Calculations on zirconium trialuminide (Al$_3$Zr) in Pm$\bar{3}$m with r2SCAN meta-GGA (remark: not checked against measurements) yield a Schottky formation energy per f.u. (isolated vacancies) of 2.66 eV, an exchange antisite (A$_B$ + B$_A$) formation energy, defects far apart of 2.70 eV, a formation energy of an Al Frenkel pair (isolated vacancy and interstitial) of 4.05 eV and a formation energy of an Zr Frenkel pair (isolated vacancy and interstitial) of 4.14 eV.

With HSE06 hybrid DFT, we obtain for interstitial H near the interface of SiO$_2$ on the polar faces of 4H-SiC (0.3 Å into the amorphous SiO2 from interface 2, the C face, (000-1), of 4H-SiC against SiO2, bonded to 1 C + 1 Si at charge +1, bonded to 1 Si at charge -1) (remark: one site in one model; this method missed its lab check) an a$_{iso}$ (29Si, atom with the most spin, q = 0) of -1183.3 MHz.